crystal, space group, method, result, measured
NaInPo2, #140, r2SCAN+rVV10 shifted to the HSE06 gap, RI at 589 nm (polarization ⊥ c) 4.06; RI at 589 nm (along c) 5.20, -
Na2AgCdCl5, #36, r2SCAN+rVV10 shifted to the HSE06 gap, a-axis refractive index at 589 nm 1.76; index of refraction along b at a wavelength of 589 nm 1.81; RI at 589 nm (along c) 1.78, -
In6IBr5, C2/m, r2SCAN+rVV10 shifted to the HSE06 gap, refractive index at 589 nm in a direction 4° from the a axis 3.10; index of refraction along b at a wavelength of 589 nm 3.13; 589 nm index of refraction with vibration direction nearly normal to (001) 3.27, -
Co3TeO6, R3, r2SCAN+U shifted to the HSE06 gap, RI at 589 nm (polarization ⊥ c) 2.13; RI at 589 nm (along c) 2.09, -
C7H7IO, #29, r2SCAN+rVV10 shifted to the HSE06 gap, a-axis refractive index at 589 nm 1.85; index of refraction along b at a wavelength of 589 nm 1.66; RI at 589 nm (along c) 2.02, -
NaFe3(SO4)2(OH)6, #5, r2SCAN+U shifted to the HSE06 gap, refractive index at 589 nm in a direction 21° from the a axis 1.75; index of refraction at 589 nm for light polarized 52° from the c-axis 1.82; index of refraction along b at a wavelength of 589 nm 1.83, "NaFe3(SO4)2(OH)6 (natrojarosite, R-3m): refractive index = 1.832 (at 589 nm, in the basal plane)"
CsYIn2Br6, R3, r2SCAN+rVV10 shifted to the HSE06 gap, RI at 589 nm (polarization ⊥ c) 2.07; RI at 589 nm (along c) 2.03, -
Rb2MoBrCl6, #1, r2SCAN+U+rVV10 shifted to the HSE06 gap, index of refraction at 589 nm for light polarized 50° from the c-axis 1.76; index of refraction at 589 nm for light polarized 40° from the c-axis 1.87; refractive index at 589 nm in a direction 46° from the a axis 2.08, -
Fe6O7F5, C2, r2SCAN+U shifted to the HSE06 gap, index of refraction at 589 nm for light polarized 27° from the c-axis 2.02; index of refraction along b at a wavelength of 589 nm 3.12; refractive index at 589 nm in a direction 53° from the a axis 3.19, -
PbLa2Br2, #164, r2SCAN shifted to the HSE06 gap + SOC, RI at 589 nm (polarization ⊥ c) 2.23; RI at 589 nm (along c) 3.17, -
Cs2Dy2HfS6, #12, r2SCAN+rVV10 shifted to the HSE06 gap, "n(589 nm, E ⊥ ab) 2.22; a-axis refractive index at 589 nm 2.38; index of refraction along b at a wavelength of 589 nm 2.38", -
C13H23ClO, #4, r2SCAN+rVV10 shifted to the HSE06 gap, index of refraction at 589 nm for light polarized 19° from the c-axis 1.62; index of refraction along b at a wavelength of 589 nm 1.62; refractive index at 589 nm in a direction 14° from the a axis 1.66, -